Compound, Case, Theory, Remark, Result
hydroxylated (-111) facet of m-HfO2 bearing 2.3 terminal and 2.3 bridging OH groups plus 2.3 adsorbed H2O per nm², "surface O atom (bonded to 3 Hf, and to Mg of the adsorbate; 1.8 Å below the adsorbate-free surface's top heavy atom) beside the adsorbed product of the step O-H* + MgCp2 → O-Mg(C5H5)* + CpH, coverage 0.76 × 10¹⁴ cm⁻²", r²SCAN on r²SCAN+rVV10 geometries, the product may have lower forms, Bader charge on O in the ground state -1.38 e; Bader charge of O with the core hole (hole charge included) -0.83 e
m-zirconia, "oxygen-site carbon neighboring zirconium-site yttrium, defect charge -1, O site with CN = 4, host d(O–Zr) = 2.15–2.27 Å", DFT (r2SCAN), -, "atoms-in-molecules (AIM) charge of one oxygen atom 2.3 Å from the defect's center -1.36 e; atoms-in-molecules (AIM) charge of one oxygen atom 2.4 Å from the defect's center -1.36 e; atoms-in-molecules (AIM) charge of one zirconium atom 2.6 Å from the defect's center 2.48 e; atoms-in-molecules (AIM) charge of one zirconium atom 2.7 Å from the defect's center 2.51 e; q_Bader(O) for one atom 2.7 Å from the defect center (lower of 2 distinct values at this distance) -1.32 e; net Bader charge of one oxygen atom located 2.7 Å from the center of the defect, for the higher-valued of 2 kinds of site there -1.16 e"